Q: What does SevenNet-0 (machine-learned potential) give for wurtzite MgO?
A: The ΔE_f is -2.6 eV atom⁻¹.
In the lab, MgO (Fm-3m) shows a formation enthalpy of -601.6 kJ/mol (298 K, microcrystal).

Q: What does r2SCAN meta-GGA give for monoclinic Ta2Nb2AsP3 (space group Cm) (remark: doubtful: it includes the strain energy of another functional's geometry)?
A: The ΔE_f is -1.0 eV atom⁻¹.

Q: What does GGA-PBE give for rhombohedral Ba2SrPt3Sb3 (space group R32)?
A: The ΔE_f is -0.9 eV atom⁻¹.

Q: What does SevenNet-0+D3(BJ) (machine-learned potential) give for trigonal ScInAlN3 (space group P3m1)?
A: The ΔE_f is -1.0 eV atom⁻¹.

Q: What does r2SCAN meta-GGA give for orthorhombic MoCo2B4 (space group Immm)?
A: The ΔE_f is -0.4 eV atom⁻¹.

Q: What does SevenNet-0 (machine-learned potential) give for tetragonal Nb2Cr2CN (space group P4mm)?
A: The ΔE_f is -0.6 eV atom⁻¹.

Task: estimate the r2SCAN meta-GGA result for LaLuRh6B4 (space group P6/mmm).
Answer: ΔE_f -0.7 eV atom⁻¹

Task: estimate the GGA-PBEsol result for orthorhombic Ta2O5 (space group Pbam).
Answer: ΔE_f -2.8 eV atom⁻¹
As measured, Ta2O5 (phase not stated) has a formation enthalpy of -3.04 eV/atom (293 K).